First-principles data

DFT-r2SCAN run on RbAlF4 (space group P4/mmm, tetragonal) finished: mean energy of the filled rubidium p states = -6.80 eV
r²SCAN+U+rVV10 run on zircon-type YCrO4 finished: maximum magnetic moment on an individual atom = 0.80 μ_B, magnetisation μ_0M = 0.15 T, E(lowest non-FM order) − E(FM) = 5 meV per magnetic atom
r²SCAN+rVV10 run on rhombohedral Ba2BiTaO6 finished: mass per unit volume = 8.09 g/cm³, cohesive energy = 6.08 eV/atom
r²SCAN+rVV10 run on VMoO2F4 (space group I4/m, tetragonal) finished: E_f = -2.75 eV/atom
DFT-HSE06 run on K2Sn2BiSb (space group P3m1) finished: calculated minimum direct band gap = 0.42 eV, mass per unit volume = 4.71 g/cm³, energy relative to competing phases = 1 meV/atom
DFT-r2SCAN run on LaRh2As2 (space group P4/nmm, tetragonal), spin polarisation off finished: bulk elastic modulus = 145 GPa
DFT-PBE run on HgS (space group P6_222, hexagonal) finished: net magnetic moment μ = 0.00 Bohr magnetons per atom
DFT-r2SCAN run on Sm3SnC (space group Pm-3m) (remark: 4f moments left out) finished: net magnetic moment μ = 0.00 Bohr magnetons per atom
r²SCAN+U+rVV10 run on MnNbF6 (space group Fm-3m, cubic) finished: calculated minimum direct band gap = 0.68 eV
DFT-r2SCAN run on Cs4PtCN2 (space group Cm, monoclinic) finished: E_f = -0.36 eV/atom
DFT-HSE06 run on K2PbF6 (space group P-3m1, trigonal) finished: calculated minimum direct band gap = 5.54 eV
DFT-r2SCAN run on Cs2NiAs2 (space group P21/c) finished: net magnetic moment μ = 0.06 Bohr magnetons per atom
r²SCAN+rVV10 run on Pt2IrTe4 (space group R-3m, rhombohedral) finished: E_f = -0.34 eV/atom
PBEsol, at 300 K with vibrations run on LiCo(CO3)2 (space group P-31c, trigonal) finished: PBEsol volume at 300 K including vibrational effects = 8.87 Å³/atom
DFT-r2SCAN run on YbTaON2 (space group Pnma) finished: E_f = -1.99 eV/atom
DFT-r2SCAN run on NaGdS2 (space group R-3m) finished: E_f = -2.10 eV/atom
r²SCAN+U run on Ca2NiWO6 (space group P2_1/c, monoclinic) finished: E_f = -2.63 eV/atom
r²SCAN+U run on RuMoF6 (space group Fm-3m, cubic) finished: E_f = -2.24 eV/atom
DFT-r2SCAN run on BaPd2Sb2 (space group I4/mmm, tetragonal), spin polarisation off finished: modulus of elasticity in shear = 16 GPa, modulus of elasticity = 44 GPa
DFT (LDA) run on NaCrTiO4 (space group P2/m, monoclinic) finished: net magnetic moment μ = 0.00 Bohr magnetons per atom
PBE linear response run on CoRh2Zn (space group P4/mmm, tetragonal), transition: Curie finished: Curie-Weiss temperature from linear response = 570 K, magnon bandwidth from linear-response theory = 146 meV
DFT-r2SCAN run on CsB3H8 (space group Cmcm, orthorhombic) finished: net magnetic moment μ = 0.00 Bohr magnetons per atom
DFT-PBE run on CsFe2Zn2As3 (space group P4mm, tetragonal) finished: mass per unit volume = 5.68 g/cm³, energy relative to competing phases = 70 meV/atom, cohesive energy = 2.92 eV/atom, density of states at the Fermi level = 0.20 per eV per atom
DFT-r2SCAN run on Sr2LaBiO6 (space group P21/c) finished: net magnetic moment μ = 0.00 Bohr magnetons per atom